formula; symmetry; system; measured; functional; remark; result
Nb1 O8 Ta1 V2; C2/m; -3% [100] uniaxial strain; -; DFT (PBE); -; cell volume per atom 11.1 Å³ per atom
Mg4 O8 Pb1 Si1; F-43m; -; -; DFT (PBE); -; effective mass of electrons 0.25 m_e
half-Heusler TiPtGe; F-43m; +1% (111) biaxial strain; -; hybrid DFT (HSE06); doubtful: it includes the strain energy of another functional's geometry; total energy per atom referenced to zero strain 2.383 meV/atom
zincblende zinc sulfide; F-43m; -; band gap 3.6 eV (sphalerite, at Γ); HSE06@PBE; -; calculated lowest direct bandgap 3.341 eV